## gallium nitride GaN (P63mc, #186), N PKA, wurtzite, PKA bonded to 4 Ga, 192-atom supercell at 0 K, recoil direction [-0.79 -0.21 1 -0.34], 40° from the direction to a bonded neighbor, impact parameter 1.2 Å with the Ga atom 1.5 Å ahead, single trajectory at a PKA energy of 42.8 eV
r²SCAN molecular dynamics results
time of maximum potential energy: 104.8 fs
distance between the recoiling atom and its original site at the time of maximum PE: 3.35 angstrom
d_min(Ga–Ga) reached in the cell: 2.17 angstrom
shortest Ga-N interatomic distance in the supercell during the trajectory: 1.18 angstrom
d_min(N–N) reached in the cell: 1.08 angstrom